Zn3MgO4 (Cm, no. 8) (Cm-ordered) was studied in rigid-ion Morse (force field), where its energy difference ΔE with respect to the Pm arrangement having 38% dissimilar-atom pairs equals 0.117 meV/atom.
Within PW91, Ga3AlN4 (Cm) (remark: doubtful: it includes the strain energy of another functional's geometry) is found to have an energy difference ΔE with respect to the Pm arrangement having 38% dissimilar-atom pairs of 0.652 meV/atom.